DD-PBE0 on HSE06 geometries predicts that a complex of a vacancy on the Ga sublattice and substitutional Sn on the Ga site (V_Ga–Sn_Ga) in wurtzite gallium mononitride (charge +1, spin 3/2, about Cs symmetry, nucleus: Ga with 4 N at 1.92 to 1.95 Å, 3.91 Å from the atom with the most spin, mean of 2 alike) (remark: the ground state is unsure; the isotropic part lacks core polarization) has an isotropic ⁶⁹Ga hyperfine coupling a of -34.4 MHz and an axial ⁶⁹Ga hyperfine coupling b (A∥ = a + 2b) of -0.45 MHz.
DD-PBE0 on HSE06 geometries gives C on O's site in β-Ga2O3 [C2/m] (charge -1, spin 1/2, on the O site with 3 Ga at a mean 1.87 Å, about Cs symmetry, nucleus: Ga with 6 O at 1.94 to 2.12 Å, 3.43 Å from the atom with the most spin) (remark: the isotropic part lacks core polarization) an isotropic ⁶⁹Ga hyperfine coupling a of -7.19 MHz and an axial ⁶⁹Ga hyperfine coupling b (A∥ = a + 2b) of 0.34 MHz.
PBEsol on HSE06 geometries gives a complex of substitutional O on the As site and substitutional Be on the Ga site (O_As–Be_Ga) in zinc-blende gallium monoarsenide (charge -1, spin 1/2, about Cs symmetry, nucleus: Ga with 3 As at 2.46 Å, with the most spin) (remark: this charge is never the stable one; the isotropic part lacks core polarization) an isotropic ⁶⁹Ga hyperfine coupling a of 1315 MHz and an axial ⁶⁹Ga hyperfine coupling b (A∥ = a + 2b) of 60.6 MHz.